SnHf2Mg (space group No. 123)
functional: vdW-DF-C09
V/N: 20.8 Å3/atom

CuAl2-type FeGe2, -1.6% uniaxial strain along [001]
functional: PBEsol+SOC
net magnetic moment μ: 0.40 μB/atom

Ca5SrP3At3 (space group No. 8), at 6 GPa
functional: rSCAN
V/N: 27.8 Å3/atom

ordered Ga0.2Al0.8N (space group No. 87)
functional: DFT-HSE06
cell length a: 6.439 Å
c: 4.068 Å
ρ_calc: 4.878 g cm⁻³
mean nearest-neighbour distance: 2.008 Å